- TlBe<sub>2</sub>WF<sub>8</sub> in R-3: r²SCAN+U shifted to the HSE06 gap long-wavelength refractive index 1.59, electronic dielectric constant 2.51, RI at 589 nm 1.61, long-wavelength refractive-index anisotropy 0.001, optical birefringence at 589 nm 0.002, Abbe's number 41
- (NH<sub>4</sub>)<sub>2</sub>Cu(PO<sub>3</sub>F)<sub>2</sub>·2H<sub>2</sub>O in C2/m: r²SCAN+U+rVV10 net spin moment 0.00 Bohr magnetons per atom
- RbCeMnSe3 in Cmcm: r²SCAN+rVV10 number of electrons in occupied 4p states per Rb atom 6.0, band center ε_4p − E<sub>VBM</sub> of occupied Rb states -11.60 eV, number of electrons in occupied 5d states per Ce atom 1.8, number of electrons in occupied 4f states per Ce atom 1.2, band center ε_4f − E<sub>VBM</sub> of occupied Ce states -0.23 eV, number of electrons in occupied 3d states per Mn atom 5.3
- VW<sub>2</sub> in I4/mmm: DFT (r2SCAN) elastic constant C<sub>11</sub> 476 GPa, elastic constant C<sub>12</sub> 178 GPa, elastic constant C<sub>13</sub> 184 GPa, elastic constant C<sub>33</sub> 478 GPa, elastic constant C<sub>44</sub> 91.9 GPa, elastic constant C<sub>66</sub> 95.1 GPa
- Mg<sub>3</sub>Fe<sub>2</sub>Si<sub>3</sub>O<sub>12</sub> garnet: r²SCAN+U average Mg Bader charge 1.79 e, average Fe Bader charge 2.00 e, average Si Bader charge 3.30 e, average O Bader charge -1.61 e
- Cu<sub>2</sub>PdGe in I-4m2: DFT (r2SCAN) real part of the relative permittivity at 633 nm -6.5, ε<sub>2</sub> at 633 nm 15
- C11H11NO6 in P-1: r²SCAN+rVV10 minimum hydrogen–oxygen bond distance d<sub>min</sub> 0.99 Å, minimum hydrogen–nitrogen bond distance d<sub>min</sub> 1.03 Å, minimum carbon–hydrogen bond distance d<sub>min</sub> 1.08 Å, minimum carbon–oxygen bond distance d<sub>min</sub> 1.22 Å, C–C nearest-neighbor distance 1.38 Å
- AgPt(SO<sub>4</sub>)<sub>2</sub> in C2/m: r²SCAN shifted to the HSE06 gap index of refraction along b at a wavelength of 589 nm 2.04, refractive index at 589 nm for light polarized at 43° to a 2.04, principal index of refraction at λ = 589 nm with vibration direction 46° from c 2.22
- K<sub>3</sub>PbPu<sub>3</sub>S<sub>8</sub> in R-3m: r²SCAN+rVV10 calculated band-gap energy 0.00 eV
- ZrFe<sub>5</sub> in P6/mmm: DFT (r2SCAN) magnetization 1.59 T, electron spin polarisation at ε<sub>F</sub> -30 %
- YPdAl4 in Cmcm: DFT (r2SCAN) mean Bader atomic volume of yttrium 16.2 Å3, mean Bader atomic volume of palladium 32.1 Å3, mean Bader atomic volume of aluminum 15.3 Å3
- Sc<sub>5</sub>NbCo<sub>6</sub> in Immm: DFT (r2SCAN) elastic constant C<sub>11</sub> 215 GPa, elastic constant C<sub>12</sub> 62.2 GPa, elastic constant C<sub>13</sub> 74.1 GPa, elastic constant C<sub>22</sub> 224 GPa, elastic constant C<sub>23</sub> 65.7 GPa, elastic constant C<sub>33</sub> 210 GPa
- C<sub>7</sub>H<sub>8</sub>N<sub>2</sub>OS<sub>2</sub> in P-1: hybrid DFT (HSE06) calculated E<sub>g</sub> (direct) 2.91 eV, calculated E<sub>gap</sub> with SO coupling 2.59 eV
- ErAgGe in P-62m: DFT (r2SCAN) minimum silver–germanium bond distance d<sub>min</sub> 2.69 Å, minimum erbium–germanium bond distance d<sub>min</sub> 2.94 Å
- Pt2GaSb in P-6m2: DFT (r2SCAN) real part of the relative permittivity at 633 nm -7.5, ε<sub>2</sub> at 633 nm 14
- CaCr2S4 in Imma: DFT (r2SCAN) minimum chromium–sulfur bond distance d<sub>min</sub> 2.41 Å, minimum calcium–sulfur bond distance d<sub>min</sub> 2.70 Å
- Hf<sub>6</sub>MnZn<sub>5</sub> in Immm: DFT (r2SCAN) V/N 17.3 A^3/atom
- ZrTa3C4 in Pm-3m: DFT (r2SCAN) ε<sub>2</sub>^inter(3 eV) 5.9, ε<sub>2</sub>^inter(5 eV) 14
- Ni3Se4O10Cl2 in C2/m: r²SCAN+U incompressibility 49 GPa
- Pd<sub>5</sub>CdSe in P4/mmm: DFT (r2SCAN) mean imaginary part of the interband dielectric function from 800 to 2500 nm 49
- Hf2MoAg in P4/mmm: DFT (r2SCAN) DOS at E<sub>F</sub> with SOC 0.74 per eV per atom
- Sr<sub>3</sub>Sc<sub>2</sub>Bi<sub>4</sub> in C2/m: r²SCAN+rVV10 shifted to the HSE06 gap long-wavelength refractive index 3.47, electronic dielectric constant 12.0, RI at 589 nm 3.69, long-wavelength refractive-index anisotropy 0.466, optical birefringence at 589 nm 0.573, direct-transition absorption onset at α = 1 × 10⁴ cm⁻¹ 1.01 eV
- Ca2PtZn in P21/m: DFT (r2SCAN) (remark: metallic, and in good metals electrons carry most of the heat) K/μ 2.24, longitudinal elastic wave velocity (v<sub>l</sub>) 3.67 km/s, speed of sound (transverse waves) 1.94 km/s, average sound velocity 2.17 km/s, Debye temperature 223 K, κ<sub>L</sub>,min 0.50 W/(m K)
- Y2Zn6Ge3 in P-62m: DFT (r2SCAN) minimum zinc–germanium bond distance d<sub>min</sub> 2.46 Å, Zn–Zn nearest-neighbor distance 2.48 Å, minimum yttrium–germanium bond distance d<sub>min</sub> 3.07 Å